Computed values

GGA-PBEsol gives CoPdSi (F4̄3m) a volume per atom of 13.5 A^3/atom.